{"compound": "SrIn2N2", "space_group": "P6_3/mmc, no. 194", "method": "BEEF-vdW", "conduction-band effective mass [m_e]": 0.07}